When O substituting for N (next to 6 Nb) in TaNb3N4 (space group P-6m2) (25% O) is calculated with DFT-PBEsol, the lattice parameter a is 2.951 Å, the c lattice constant is 11.23 Å, the mean dopant–neighbour distance over the 6 closest atoms is 2.269 Å and the ΔV_atom/V_atom is 1.505 %.
We ran DFT-PBEsol on Sc substituting for Hf in a sheet of HfTaTe4 (16.7% Sc) and found that its DOS near E_F (about ±0.4 eV) is 0.444 states/eV per atom.
We ran DFT-PBEsol on a neutral Li interstitial (Li(i)) in SiC (silicon carbide) (space group R3m) ((111) biaxial strain ε = +2%, 54-atom cell, C-rich limit) (remark: doubtful) and found that its formation energy E_f is 1.45 eV.
We ran optB88-vdW on a sheet of Cu2WS4 (space group P-42m) (2 layers) and found that its cleavage energy is 0.36 J/m^2.
When the (010) facet of Ge1 Si3 (space group Imm2) (slab thickness 12.9 Å, H-passivated) is calculated with DFT (LDA) (remark: doubtful: it includes the strain energy of another functional's geometry), the E_surf with the bulk solid and H2 molecules as reference states is 0.097 J/m^2.
We ran PBE+D4 on Cl substituting for O (next to 3 Mg and 3 Zn) in Mg2ZnO3 (space group P-3m1) (1 in 12) (remark: doubtful) and found that its total magnetic moment per cell is 0.000 μB and its largest on-site spin moment is 0.000 μB.
When a (110)-oriented film of GaAs (gallium arsenide) (t ≈ 8 Å, outermost As atoms replaced with N) is calculated with MS2, the electron affinity is 5.04 eV.
When a vanadium-on-W substitution in Mo1 Te4 W1 (space group P-3m1) (1/6 substitution) is calculated with rev-vdW-DF2, the lattice parameter a is 3.542 Å, the c lattice constant is 28.01 Å, the mean dopant–neighbour distance over the 6 closest atoms is 2.695 Å and the ΔV_atom/V_atom is -0.248 %.
When an Al-on-Zn substitution (AlZn) in F4 Mg1 Zn1 (space group Cmmm) (in-plane biaxial strain of -2%, (001)-oriented ({001} in the tetragonal setting), 1 of 4 sites doped) is calculated with SevenNet-0 (machine-learned potential), the substitutional energy is -2.70 eV.
When a neutral Co-on-Pt antisite defect (CoPt) (next to 2 Co, 2 Pt and 6 Si) in Co1 Ni1 Pt2 Si4 (space group Pm) (relative to the pure elements, supercell of 32 atoms) is calculated with AM05 (remark: doubtful: it includes the strain energy of another functional's geometry), the formation energy E_f is 0.49 eV.
When a 2D slab of Hf1 Pt1 S4 (space group P2/m) (2 layers thick) is calculated with DFT-PBEsol (remark: doubtful: the cells may differ in a second way, such as a distortion that only some of them made, so their differences needn't come from the stated change), the computed bandgap energy is 0.94 eV.
When I6 Pb2 Sn1 (space group P-3m1) is calculated with DFT-PBEsol, the computed max. energy gap near E_F is 1.856 eV and the computed energy separation between the highest filled and lowest empty states is 1.856 eV.